DFT results

MnP-type ZrTe in Pnma was studied in r2SCAN+rVV10, where its transport spin polarisation Pt (negative for minority spin) equals 0.00 %, its root-mean-square Fermi speed ⟨v_F²⟩^(1/2) equals 3.08 10⁵ m/s, its lowest intraband plasma frequency over all polarization directions equals 1.69 eV, its ρλ product equals 41.4 10⁻¹⁶ Ω m², its resistivity–mean free path product along the most favorable axis equals 31.7 10⁻¹⁶ Ω m² and its ρλ along the worst axis equals 55.5 10⁻¹⁶ Ω m². cesium silver bismuth chloride double perovskite in Fm-3m was studied in r2SCAN+rVV10, where its net magnetization equals 0.00 μB/atom. Within r2SCAN, for one domain at 0 K, wurtzite-stannite Cu2MnS4Si is found to have an absolute c-axis piezoelectric strain coefficient d33 of 3.4 pC/N. Within r2SCANh, O5SrTi2 in Pnma is found to have a total (electronic + ionic) dielectric constant of 17.7. BaCuLaTe3 in Pnma was studied in r2SCAN with the gap of HSE06, with independent particles, where its extinction coefficient κ of the film at a wavelength of 532 nm equals 0.15 and its film refractive index at 532 nm equals 3.22. As2BeGe in I-42d was studied in HSE, where its calculated direct gap Eg^dir equals 1.71 eV. Within an optimally tuned hybrid (PBE-based, with a spin-orbit correction), barium metatantalate (BaTa2O6) in P-31m is found to have a calculated direct–fundamental bandgap difference (optimally tuned hybrid functional) of 0.18 eV. The (10-13) surface of TlSc4S3 in P63/mmc was studied in r²SCAN, where its γ_surf equals 1.00 J/m2. Within Boltzmann equation in r2SCAN, IrMg3O6 in R-3 is found to have an off-diagonal share of the lattice thermal conductivity at 300 K from r2SCAN Boltzmann transport of 11.26 % and an average frequency-normalised phonon broadening at 300 K at the r2SCAN level of 2.5 %. Within r²SCAN, AlO5Ti2(403) in C2/m (remark: perhaps lowered by a distortion) is found to have a γ_surf of 1.01 J/m2. CrGeO4 in I41md was studied in r2SCAN+U, where its bulk modulus B0 equals 255 GPa. Within r²SCAN, Gd2O5Te2Ti2 in I4/mmm is found to have a bulk modulus B0 of 42 GPa. Within r2SCAN+rVV10, NPtTi3 in R-3c is found to have a width of the photon-energy range with indefinite permittivity of 0.00 eV, a CIELAB chroma C*ab of 3, a L* of 75, a CIELAB a* of -1, a b* (yellowness/blueness) of 3 and a smallest eigenvalue of the plasma frequency tensor of 2.07 eV. Within HSE, double perovskite GeLa2MgO6 is found to have a calculated direct gap Eg^dir of 6.24 eV, a calculated density of 6.69 g/cm^3 and an energy relative to the most stable decomposition products of 3 meV per atom. Within an optimally tuned hybrid with spin-orbit coupling, Cs3P7 in P4_1 is found to have a calculated energy band gap of 3.88 eV. KLi2P in Pmmn was studied in HSE, where its calculated direct gap Eg^dir equals 1.69 eV, its calculated density equals 1.61 g/cm^3 and its energy relative to the most stable decomposition products equals -14 meV per atom. Ag2BGaSe4 in I-4 was studied in ensemble Monte Carlo (on r2SCAN's valleys corrected by HSE06), where its (v_peak − vd(2E_peak))/v_peak for electrons equals 26 %, its peak drift velocity vp of electrons equals 1.71 10⁷ cm/s, its E-field to attain 90% of max. electron velocity equals 17 kV/cm, its electron mobility parallel to the electric field (Monte Carlo) equals 1100 cm²/(V s), its electric field at peak electron drift velocity equals 22 kV/cm and its average carrier energy for electrons under a 100 kV/cm applied field equals 0.724 eV. CuLaSTe in P2_1/c was studied in HSE, where its calculated energy band gap equals 1.04 eV. GaNb2Ni3 in P6_3/mmc was studied in r²SCAN, where its formation energy from the elements equals -0.33 eV/atom. CCaLa2 in P-3m1 was studied in GGA-PBEsol, where its bulk modulus B0 equals 32 GPa. Cs2RuO4 in Pnma (gap: HSE06, wavelength: 589, thickness: 200) was studied in r2SCAN with independent particles and HSE06's gap, at long wavelengths, where its n(0) (IPA) equals 1.85 and its Δn(ω→0) in the IPA equals 0.030. Cs2S2Te in Cmc2_1 was studied in r2SCAN+rVV10, where its formation energy from the elements equals -1.04 eV/atom. SSe2Th2 in R-3m was studied in rev-vdW-DF2, where its formation energy from the elements equals -1.74 eV/atom. NbTi8 in P6/mmm was studied in GGA-PBEsol, where its bulk modulus B0 equals 126 GPa.